Calculated properties

Mn7GaN2 (P4/mmm, No. 123) by r²SCAN → lowest volume plasmon energy E_p 14.49 eV, bandwidth of hyperbolic dispersion 0.00 eV
Ca2PdAuN (P4/mmm, No. 123), recoil-free γ-ray resonance absorption by gold-197 by r²SCAN → quadrupole splitting (QS) at the Au site -0.61 mm/s, zz component of the Au electric-field-gradient tensor in its principal axis system -5.74 ×10²¹ V/m², EFG asymmetry parameter η at the Au site 0.00
Li2CuScO4 (I-4m2, No. 119) by r²SCAN shifted to the HSE06 gap → direct absorption coefficient at 589 nm 27 per μm
trigonal GeO2(10-11) deposited on cubic RuSi(100) by r²SCAN+rVV10 → work per unit area to separate the interface into two free surfaces 1.77 J/m2, interface dipole Δ 1.11 eV
Ni3VSeS3 (R3m) by r²SCAN + spin-orbit coupling → orbital moment of Se for c-axis magnetisation 0.004 μ_B, orbital contribution to the Se magnetic moment with spins oriented along the a axis 0.002 μ_B
YPtCrO6 (P-31c, No. 163) by r²SCAN → spin-wave stiffness coefficient 627 meV Å², A_ex 2.3 pJ/m
Zn3InGaO6 (R3m), Fe on Zn's site, site 3a at 0 0 0.12 by r²SCAN with HSE06 band edges (remark: further charges may be stable) → classical electron capture barrier for charge state +2 0.54 eV
Ca3Pt4Sn4 (I-43m, No. 217) by r²SCAN → zz component of the Pt electric-field-gradient tensor in its principal axis system 2.50 ×10²¹ V/m², EFG asymmetry parameter η at the Pt site 0.00